Simulation summary

PBEsol predicts that La3In2 (space group Immm) (-2.4% biaxial strain in the (010) plane) has a calculated energy band gap of 0.00 eV.

vdW-DF gives MgLu₂CoO₆ (space group R3̄) an electronic DOS in a window of about ±0.2 eV centered on the Fermi energy of 0.544 states/eV per atom, a spin polarization near the Fermi level of -99.24 % and a maximum local spin moment of 0.762 μ_B.

r2SCAN gives GaAlNP (space group R3m) (+1% biaxial strain in the (0001) plane) an a of 3.554 Å, a lattice parameter c of 17.28 Å, a ρ of 3.733 g/cm^3, an average nearest-neighbor distance of 2.040 Å, a shortest Ga–neighbor distance in the first coordination shell of 2.135 Å and a maximum first-shell bond length around gallium of 2.325 Å.

PBEsol gives GdCuOSe (space group P4/nmm) (+2.25% uniaxial strain along [100], other dimensions held) (remark: without LO-TO splitting) an ω_max(Γ) of 485 cm^-1.